First-principles data

compound & symmetry & case & method & remark & ionization potential (IP) [eV] & measured \\
\hline
(010) ordered Mg$_{0.2}$Zn$_{0.8}$Se$_{0.8}$Te$_{0.2}$ surface & Cm & 8.2 Å thick & mBEEF & - & 6.17 & - \\
WSSe & Pnma & nanosheet, N = 3 layers & LDA & - & 5.24 & - \\
(001) PtSbAs surface & P2$_{1}$3 & 12.4 Å thick & N12-SX & - & 4.90 & - \\
AsP$_{3}$ & Cm & nanosheet, 1 monolayer & r2SCAN+D3(BJ) & doubtful & 6.27 & - \\
MoTe$_{2}$ & P-6m2 & nanosheet, N = 2 layers & HISS & - & 5.25 & MoTe2 (P63/mmc): ionisation energy 4.9 eV ((0001) face, photoemission) \\
(100) ordered Mg$_{0.2}$Hg$_{0.8}$Se surface & I-4m2 & 4.3 Å thick & BEEF-vdW & - & 5.69 & - \\
rhombohedral CrCl$_{3}$ & - & nanosheet, N = 2 layers & r²SCAN & - & 7.38 & - \\
(100) LiCaAs surface & P4/nmm & 10.5 Å thick & LAK & doubtful: the cell, or its vacuum, may be too small for this result & 3.12 & - \\
GaTeSiAs & P3m1 & sheet, 4 layers & r2SCAN+D4 & doubtful & 5.52 & - \\
ordered Sb$_{2}$Se$_{0.5}$Te$_{2.5}$ & - & nanosheet & GGA-PBEsol & - & 4.91 & - \\
InGaSSe & Pmn21 & (100) surface, 5.8 Å film & HSE06+D3(BJ) & - & 5.89 & - \\
(100) Ba$_{2}$CdB$_{2}$O$_{6}$ surface & C2/m & 12.7 Å thick & r²SCAN & - & 4.26 & - \\
(11-20) YAgOSe surface & R-3m & 9.9 Å thick & r²SCAN & - & 5.17 & - \\
(100) Zn$_{2}$CdTe$_{3}$ surface & Cmc2$_{1}$ & 13.1 Å thick & HSE06 & - & 5.88 & - \\
(11-20) Ga$_{4}$BAs$_{4}$Sb surface & R3m & 5.9 Å thick & BEEF-vdW & - & 4.92 & - \\
MgRuO$_{4}$ & - & slab model of the (001) surface, approximately 10 Å thick, indexed in the unit cell of the ordered structure & HSE06 & - & 6.72 & - \\
(0001) CdPbO$_{3}$ surface & R-3 & 10.0 Å thick & mBEEF & - & 6.51 & - \\
Pd$_{2}$S$_{3}$ & Pmmn & nanosheet, N = 2 layers & r2SCAN+D3(BJ) & - & 5.10 & - \\
(11-20) ordered Mg$_{0.5}$Cd$_{0.5}$S surface & R3m & 10.2 Å thick & GGA-PBEsol & - & 6.09 & - \\
KMnF$_{3}$ & - & slab model of the (100) surface, roughly 9 Å in thickness, outermost F sites occupied by H & HSE06 & - & 5.08 & - \\
(010) ordered In$_{0.5}$Al$_{0.5}$As$_{0.25}$Sb$_{0.75}$ surface & P1 & 6.6 Å thick & HSE12s & - & 5.20 & - \\
(100) MgGa$_{2}$SiN$_{4}$ surface & I-42m & 9.1 Å thick & r²SCAN & - & 6.08 & - \\
InI2 & Pnna & (001) surface, 11.0 Å film & AM05 & - & 6.07 & - \\
(001) BaAgF$_{5}$ surface & P-1 & 7.6 Å thick & GGA-PBEsol & - & 8.74 & - \\